Computed values

crystal	system	functional	remark	result
shorted capacitor of polar (Pca21) Hf0.5Zr0.5O2 (001) on Ti-ended TiN(111) and under Pd(111)	8 cation planes thick, ordered alloy, rock-salt TiN and fcc Pd strained to fit the film, abrupt single-domain model, polarization counted from cubic fluorite, polarized toward the top interface	RPBE on r2SCAN+rVV10 geometries	not checked against measurements; the top electrode is strained by up to 5.4%	out-of-plane electric field Ez inside the film (negative if antiparallel to P) 11.8 MV/cm
shorted parallel-plate capacitor made of (0001)-oriented WZ Ga0.67Sc0.33N and (001)-oriented, aluminum-terminated RhAl electrodes	film thickness: 8 cation planes, alloy order: zigzag minority-cation chains, electrodes: CsCl-type RhAl strained to the film, interfaces: abrupt, single domain	LDA on r2SCAN+rVV10 geometries	not checked against measurements	out-of-plane electric field Ez inside the film (negative if antiparallel to P) 6.2 MV/cm
a shorted capacitor of tetragonal (P4mm) BaTiO3 (001) between Rh(001) electrodes	17 cation planes thick, ending in BaO, fcc Rh strained to fit the film, abrupt single-domain model	PBEsol in Quantum ESPRESSO on r2SCAN+rVV10 geometries	not checked against measurements; a band edge may be pinned at the Fermi level	out-of-plane electric field Ez inside the film (negative if antiparallel to P) 1.2 MV/cm
shorted Hf0.5Zr0.5O2-based FeCAP (Pca21 phase, (111) orientation) with Ir(111) electrodes	6 cation planes thick, ordered alloy, fcc Ir strained to fit the film, abrupt single-domain model, polarization counted from cubic fluorite, with 1/2 N added for each outermost cation at its top interface, polarized away from the top interface	PBEsol on r2SCAN+rVV10 geometries	not checked against measurements	out-of-plane electric field Ez inside the film (negative if antiparallel to P) -3.1 MV/cm
short-circuited Al(111)/wurtzite Al0.86Sc0.14N(0001)/Al(111) capacitor	sharp-interface monodomain model, 8 cation planes, ordered supercell with zigzag minority-cation chains, Al (fcc, Fm-3m) strained to the film's in-plane cell	PBEsol on r2SCAN+rVV10 geometries	not checked against measurements; an electrode reconstructed	out-of-plane electric field Ez inside the film (negative if antiparallel to P) 1.3 MV/cm
shorted metal-ferroelectric-metal structure of Pca2_1 Hf0.5Zr0.5O2(001) with Mo(110) as top and bottom electrodes	8 cation planes thick, ordered alloy, bcc Mo strained to fit the film, abrupt single-domain model, polarization counted from cubic fluorite, with Mg in place of all the outermost cations and 1 O removed for each outermost cation at its top interface, polarized away from the top interface	r2SCAN+rVV10	not checked against measurements; the film became distorted at an interface	out-of-plane electric field Ez inside the film (negative if antiparallel to P) -6.3 MV/cm
shorted metal-ferroelectric-metal structure of Pca2_1 Hf0.5Zr0.5O2(001) with W(110) as top and bottom electrodes	8 cation planes thick, ordered alloy, bcc W strained to fit the film, single domain, polarization counted from cubic fluorite, with Ga in place of all the outermost cations and 1/2 O removed for each outermost cation at its top interface, polarized toward the top interface	r2SCAN+rVV10	not checked against measurements; an interface reacted	out-of-plane electric field Ez inside the film (negative if antiparallel to P) 1.9 MV/cm
short-circuited TiN(111)/HfO2(100)/TiN(111) heterostructure with N-terminated TiN and with HfO2 in the tetragonal P42/nmc phase	d = 8 cation planes, strain-clamped to the polar phase, pseudocubic (pc) setting, in-plane 4-fold axis along the polar phase's long axis, rock-salt TiN coherently strained to it, sharp single-domain model	r2SCAN+rVV10	not checked against measurements; an electrode reconstructed	out-of-plane electric field strength in the film 0.4 MV/cm
tetragonal (P4mm) BaTiO3(001) sandwiched between short-circuited Ag(001) electrodes	17 cation planes thick, BaO-terminated, fcc Ag electrodes strained to the film, abrupt single-domain model	PBEsol in Quantum ESPRESSO on r2SCAN+rVV10 geometries	not checked against measurements; sensitive to the k-mesh	out-of-plane electric field Ez inside the film (negative if antiparallel to P) -2.1 MV/cm
short-circuited TiN(111)/Pca2_1-ZrO2(001)/TiN(111) heterostructure with each electrode terminated by its Ti plane	8 cation planes thick, rock-salt TiN strained to fit the film, abrupt single-domain model, polarization counted from cubic fluorite, with 1/2 O removed for each outermost cation at its top interface, polarized toward the top interface	LDA on r2SCAN+rVV10 geometries	not checked against measurements; a band edge is near the Fermi level in r2SCAN+rVV10, so carriers may spill into the film	out-of-plane electric field Ez inside the film (negative if antiparallel to P) -2.7 MV/cm
slab of Pca2_1 Hf0.5Zr0.5O2(001) in contact on both sides with the Si face of short-circuited CoSi2(001) electrodes	8 cation planes thick, ordered alloy, fluorite-type CoSi2 strained to fit the film, abrupt single-domain model, polarization counted from cubic fluorite, with 1/2 N added for each outermost cation at its top interface, polarized toward the top interface	LDA on r2SCAN+rVV10 geometries	not checked against measurements; the electrode is strained by up to 5.1%	out-of-plane electric field Ez inside the film (negative if antiparallel to P) -2.3 MV/cm
(0001)-oriented wurtzite-type Ga0.67Sc0.33N between Re(0001) electrodes at zero bias	single-domain film of 8 cation layers, zigzag-chain ordering of the minority cation, hcp Re coherently strained to the film	LDA on r2SCAN+rVV10 geometries	not checked against measurements; an interface reacted	out-of-plane electric field Ez inside the film (negative if antiparallel to P) 0.6 MV/cm
(001)-oriented polar orthorhombic Hf0.5Zr0.5O2 film (space group Pca2_1) between two short-circuited RuAl(110) electrodes	8 cation planes thick, ordered alloy, CsCl-type RuAl strained to fit the film, abrupt single-domain model, polarization counted from cubic fluorite, with 1/2 O removed for each outermost cation at its top interface, polarized toward the top interface	RPBE on r2SCAN+rVV10 geometries	not checked against measurements	out-of-plane electric field Ez inside the film (negative if antiparallel to P) -0.1 MV/cm
short-circuited TiB2(0001)/Ga0.67Sc0.33N(0001)/TiB2(0001) capacitor with a wurtzite film and Ti-terminated electrodes	8 cation planes thick, ordered alloy with zigzag chains of the rarer cation, AlB2-type TiB2 strained to fit the film, single domain	RPBE on r2SCAN+rVV10 geometries	not checked against measurements; the electrode is strained by up to 5.3%; an interface reacted; rough, as the potential in the film isn't linear	out-of-plane electric field Ez inside the film (negative if antiparallel to P) 1.9 MV/cm
short-circuited W(110)/wurtzite ZnO(0001)/W(110) capacitor	8 cation planes, bcc W adopting the film's in-plane lattice, monodomain film	r2SCAN+rVV10	not checked against measurements; an interface reacted; sensitive to the k-mesh; a band edge is near the Fermi level in r2SCAN+rVV10, so carriers may spill into the film	out-of-plane electric field Ez inside the film (negative if antiparallel to P) 1.0 MV/cm
shorted metal-ferroelectric-metal structure of Pca2_1 Hf0.5Zr0.5O2(111) with Ru(0001) as top and bottom electrodes	6 cation planes thick, ordered alloy, hcp Ru strained to fit the film, abrupt single-domain model, polarization counted from cubic fluorite, with Ge in place of all the outermost cations at its top interface, polarized away from the top interface	RPBE on r2SCAN+rVV10 geometries	not checked against measurements	out-of-plane electric field Ez inside the film (negative if antiparallel to P) -2.7 MV/cm
short-circuited capacitor of tetragonal P4mm KNbO3(001) with TiN(001) electrodes	17 cation planes thick, ending in KO, rock-salt TiN strained to fit the film, started as one domain, polarity named as it started	r2SCAN+rVV10	not checked against measurements; the electrode is strained by up to 6.0%; the film split into two opposed domains, so its polarization and field are only means; carriers spilled into the film in r2SCAN+rVV10, so barriers and fields reflect a pinned band edge, not the interface; rough, as the potential in the film isn't linear	out-of-plane electric field Ez inside the film (negative if antiparallel to P) 0.1 MV/cm
short-circuited capacitor of tetragonal P4mm PbZr0.5Ti0.5O3(001) with TiC(001) electrodes	17 cation planes thick, ending in (Zr,Ti)O2, ordered alloy, rock-salt TiC strained to fit the film, abrupt single-domain model	r2SCAN+rVV10	not checked against measurements; the electrode is strained by up to 7.7%; carriers spilled into the film in r2SCAN+rVV10, so barriers and fields reflect a pinned band edge, not the interface	out-of-plane electric field Ez inside the film (negative if antiparallel to P) -3.8 MV/cm
a shorted capacitor of wurtzite Al0.67Sc0.33N (0001) between Ti-ended TiN(111) electrodes	8 cation planes thick, ordered alloy with zigzag chains of the rarer cation, rock-salt TiN strained to fit the film, single domain, with Si in place of all the outermost cations at its top interface, polarized toward the top interface	PBEsol on r2SCAN+rVV10 geometries	not checked against measurements; the electrode is strained by up to 5.6%	out-of-plane electric field Ez inside the film (negative if antiparallel to P) 6.3 MV/cm
a shorted capacitor of polar (Pca21) HfO2 (111) between Ru(0001) electrodes	6 cation planes thick, hcp Ru strained to fit the film, abrupt single-domain model, polarization counted from cubic fluorite, with 1/2 O added and 1/2 H added for each outermost cation at its top interface, polarized away from the top interface	RPBE on r2SCAN+rVV10 geometries	not checked against measurements	out-of-plane electric field Ez inside the film (negative if antiparallel to P) -1.3 MV/cm